{"compound": "orthorhombic CsHg2F8", "space_group": "Immm", "method": "r2SCAN", "electric field gradient Vzz at Hg [×10²¹ V/m²]": 17.3, "ηQ(Hg)": 0.34}